First-principles data

GGA-PBEsol run on Cr3Si-type V3Ge finished: PBEsol orientation-averaged coefficient of linear thermal expansion α at 300 K in the full quasiharmonic approximation = 8.1 10⁻⁶/K, proportion of the positive thermal expansion contribution cancelled by negative-Grüneisen phonons at 300 K in PBEsol = 0.00 %
r²SCAN run on YCu4In (F-43m) finished: modulus of rigidity = 57 GPa, tensile modulus = 147 GPa
r²SCAN run on cubic Mg6TiO8 (Fm-3m) finished: formation energy per atom = -3.03 eV atom⁻¹
r²SCAN run on Ba4Fe4O11 (Amm2) finished: V/N = 13.2 Å³ per atom